DFT results

Calculations on the (100) tetragonal AgAuCa₆ surface in I4/mmm, No. 139 (10.4 Å slab) with DFT-HSE06 (remark: doubtful: it includes the strain energy of another functional's geometry) yield a specific surface energy of 0.50 J/m².
Calculations on hexagonal AgAu₈PdSr₂ in P6̄m2, No. 187 with DFT-r2SCAN yield an enthalpy of formation of -0.49 eV/atom.